First-principles data

PBEsol predicts that Al₄Rh₃ (space group Cm) has a ρ_calc of 6.714 g cm⁻³, an average nearest-neighbor distance ⟨dNN⟩ of 2.494 angstrom, a cell parameter a of 9.045 angstrom, a unit-cell parameter b of 2.862 angstrom, a unit-cell parameter c of 7.967 angstrom and a β angle of the conventional unit cell of 92.22 deg.